Formula, Space group, Method, Bulk modulus [GPa]
Na2 Nb4 O19 Se4, P-1, r2SCAN+rVV10, 67
B2 O6 U1, C2, r2SCAN+rVV10, 56
F6 Ge1 Hg1, R-3, r2SCAN+rVV10, 39
B3 Be7 N3 O7, Pmm2, GGA-PBE, 249
Ni1 Re2 W1, Cmcm, r²SCAN, 324
B3 Dy1 Mo1, P2_1/m, GGA-PBE, 199
C2 Li1 Mo3 O2, P6_3/mmc, r²SCAN, 239
Rb1 S1 Tl1, Pnma, r2SCAN+rVV10, 20